PET-OMAD-S (machine-learned potential) gives Pt2Mo-type Ni2V [Immm] (under biaxial strain of -2.4% in the (001) plane, other dimensions fixed) a minimum optical phonon frequency ω_min at the Γ point (imaginary modes negative) of 205.0 cm-1.
DFT (PBEsol) gives rhombohedral ordered AlP0.5As0.5 [R-3m] (under biaxial strain of +2.4% in the (0001) plane, other dimensions fixed) a minimum optical phonon frequency ω_min at the Γ point (imaginary modes negative) of 70.39 cm-1.